Simulation summary

unsupported 5-cation-layer (111) slab cleaved from ferroelectric o-ZrO<sub>2</sub> (Pca21), polar axis c, with 1 HF taken up on each face per 46 Å² cell
functional: r²SCAN+rVV10
remark: not checked against measurements; it may have no barrier to the lower form; only metastable
out-of-plane distance between metal-ion layers 1 and 2, numbered from the positively poled face: 2.931 Å
out-of-plane distance between metal-ion layers 2 and 3, numbered from the positively poled face: 2.994 Å
out-of-plane distance between metal-ion layers 3 and 4, numbered from the positively poled face: 2.993 Å
out-of-plane distance between metal-ion layers 4 and 5, numbered from the positively poled face: 2.975 Å

loss of the cyclic C(CHCH<sub>3</sub>)CHCHCHCHCH ligand from adsorbed Mo(cyclo-C(CHCH<sub>3</sub>)CHCHCHCHCH) to the Mo(111) surface, leaving Mo*
functional: harmonic transition-state theory on r²SCAN+rVV10//rev-vdW-DF2
remark: the same calculation in rev-vdW-DF2 missed its lab check on barriers; a much lower path may exist; an earlier saddle may be higher; no saddle, and the path may rise further
lg(k<sub>fwd</sub>/s⁻¹) at 200 °C: 1.6
lg(k<sub>fwd</sub>/s⁻¹) at 300 °C: 3.5
lg(k<sub>fwd</sub>/s⁻¹) at 400 °C: 4.9
lg(k<sub>rev</sub>/s⁻¹) at 300 °C, site-normalised, unit coverages: 5.7

Si<sub>44</sub>N<sub>62</sub>H<sub>26</sub> supercell representing amorphous SiN:H with 20 at% H, one CO molecule, at one cell's lowest site, centred 2.26 Å from the nearest atom of the undisturbed glass, closest contact C to H 2.28 Å
functional: rev-vdW-DF2 on r²SCAN+rVV10 geometries
remark: not checked against measurements; the glass is a bond-switching model; for the intact gas, which may also react with the glass
energy of solution from the gas phase (negative if energetically favourable): 0.04 eV

aqueous cleavage of the In-O bond of In(OH)2(H2O)-OSi(OH)3 (a cluster model of a silicate of In) by acid hydrolysis with H3O⁺, 3 further explicit waters, etchant at 1 mol/L, hydrolysis
functional: B3LYP-D4/C-PCM
remark: this method missed its lab check; the metal has fewer neighbors than in many solids, so may react far more easily than its film; the metal may hold too few waters; ωB97M-V's barriers on metals are below measured ones; forms with a further bridge, which can be much lower, were left out
Gibbs energy change at 25 °C on going from the structure at the foot of the ωB97M-V barrier to the one at its top: 38.8 kJ mol⁻¹

gas-phase ion-pair formation e⁻ + Si(O)MeF → SiMeF⁺ + O⁻ + e⁻
functional: B2GP-PLYP-D3(BJ)//ωB97X-D3(BJ)
remark: not checked against measurements
0 K thermochemical threshold energy: 13.54 eV

substitutional Ag atom in the top layer of W(110)
functional: rev-vdW-DF2
z(Ag) − z(top atoms of clean surface): 0.48 Å
Δr(Ag) relative to the lattice site: 0.48 Å
distance between Ag and the closest W atom: 2.86 Å
QTAIM charge of Ag: -0.41 e
max. host atom displacement: 0.08 Å

monoclinic HfO2 in P21/c, interstitial Ru, net spin 1 μB at charge +3 and 2 μB at charge +2
functional: HISS
remark: a lower electronic state was found; the spin is unsure; from an extrapolated curve; such barriers missed their lab check, and real ones can be far lower
electron capture barrier E<sub>b</sub> (classical, CCD, initial charge state q = +3): 0.51 eV

H<sub>2</sub>O<sub>2</sub>-induced oxidation in water of the In–As linkage in an In(OH)<sub>2</sub>(H<sub>2</sub>O)–AsH<sub>2</sub> cluster representing InAs, 3 further explicit waters, etchant at 1 mol/L, multistep oxidation
functional: ωB97M-V/SMD//B3LYP-D4
remark: this method missed its lab check; probably too high, as this functional overestimates saddles with a long O-O bond; includes the metal's uptake of water; the metal may hold too few waters
Gibbs energy of the first transition state relative to the separated reactants (As-O forms, O-O breaks and 2 H transfers, 25 °C): 116.9 kJ/mol

the gas-phase dissociative ionization e⁻ + LaMe3 → LaMe2 + CH3⁺ + 2 e⁻
functional: B2GP-PLYP-D3(BJ)//ωB97X-D3(BJ)
remark: not checked against measurements
0 K thermochemical threshold energy: 12.41 eV

atomic H adsorbed on Co/Si-terminated CoSi(100) precovered with 12.8 Si per nm², 1.56 nm² cell
functional: rev-vdW-DF2
shortest H-Si distance (adsorbate H, surface Si): 1.50 Å

HfSiO4 in I41/amd, interstitial H, net spin 1 μB at charge 0 and 0 μB at charge -1
functional: HSE06 + one-dimensional multiphonon theory
remark: one charge is never the lowest (negative U); one vibration describes it poorly; such values missed their lab check badly, and real capture can be far faster
electron trapping cross-section at room temperature, direct multiphonon mechanism, trap charge 0 before capture: 1.6e-16 cm²
electron trapping cross-section at 150 K, direct multiphonon mechanism, trap charge 0 before capture: 7e-17 cm²
electron trapping cross-section at 450 K, direct multiphonon mechanism, trap charge 0 before capture: 3.7e-16 cm²
direct multiphonon electron capture coefficient at room temperature for the defect in charge state 0: 7.8e-10 cm³/s
E<sub>σ</sub> for electron capture near 300 K, initial charge state q = 0: 0.05 eV

hydroxylated bixbyite In<sub>2</sub>O<sub>3</sub>(111) surface with a bridging OH density of 3.4 nm⁻², reaction O-Sn(NMe2)3* + H2O → O-Sn(NMe2)2(OH)* + HNMe2 (co-reactant's ligand exchange; following O-H* + Sn(NMe2)4 → O-Sn(NMe2)3* + HNMe2; the grafted Sn is bonded to one O of the surface), 1.78 nm² cell
functional: ωB97M-V//r²SCAN+rVV10
remark: not checked against measurements
ΔE<sub>ads</sub> before reaction (negative if bound): -0.71 eV
reaction energy from separated reactants to separated products: -0.12 eV
pre-desorption reaction energy, from separated reactants to adsorbed products: -1.51 eV
desorption energy of the volatile product: 1.40 eV

a-InGaZnO (In:Ga:Zn = 2:1:1), O atom (bonded to 2 In and 1 Zn; to 3 In and 1 Zn without the defect; 3.81 Å from the defect) at an O vacancy holding one H (charge -1; as H on metal; the missing O was bonded to 4 In; nearest metals In at 1.9 Å, In at 2.4 Å, In at 2.7 Å, In at 2.9 Å and In at 3.5 Å)
functional: LAK on r²SCAN geometries
remark: such values missed their lab check; a learned potential made the glass; it may ionize in a larger cell; metals trap two of the electrons, and in HSE06 such forms are almost never as stable as charge +1; the sign means little, as η is near 1
¹⁷O quadrupole coupling constant (C_Q): 3.27 MHz

the reaction Rh(acac)2* → Rh(acac)* + acac* on Al/Rh-terminated RhAl(110), acac: acetylacetonate
functional: optB88-vdW//rev-vdW-DF2
remark: the same calculation in rev-vdW-DF2 missed its lab check; the barrier may be far too high, as the path may not begin at the reactant's lowest pose
activation energy from the adsorbed reactant: 0.78 eV

splitting of CH<sub>2</sub>CCH* into co-products CH<sub>2</sub>C* and CH* on the (0001) face of ruthenium
functional: harmonic transition-state theory on rev-vdW-DF2
remark: this method missed its lab check on barriers
lg(k<sub>fwd</sub>/s⁻¹) at 200 °C: 4.8
lg(k<sub>fwd</sub>/s⁻¹) at 300 °C: 6.2
lg(k<sub>fwd</sub>/s⁻¹) at 400 °C: 7.2
lg(k<sub>rev</sub>/s⁻¹) at 300 °C, site-normalised, unit coverages: 1.7

Al2O3 on In0.5Ga0.5As(110), mean line of the regular O atoms inside the amorphous Al2O3 in a stack
functional: HSE06 ΔSCF
remark: one small model of the interface; the alloy is an ordered stand-in
O 1s core-level binding energy with respect to the valence band maximum of In<sub>0.5</sub>Ga<sub>0.5</sub>As, calibrated against one experimental line: 532.25 eV